DFT results

non-crystalline InGaZnO4 formed by cooling at 3 kelvin per picosecond, Zn atom (bonded to 4 O and 1 H; to 4 O without the defect; 1.87 Å from the defect) at interstitial H (charge -1; as H on metal; nearest metals Zn at 1.7 Å, Zn at 1.9 Å, In at 2.2 Å, Ga at 2.7 Å and Ga at 3.1 Å) by LAK on r2SCAN geometries (remark: such values missed their lab check; a learned potential made the glass; usually not the lowest form at this charge; includes a lasting rearrangement of the glass) => zinc-67 quadrupolar coupling C_Q -12.3 MHz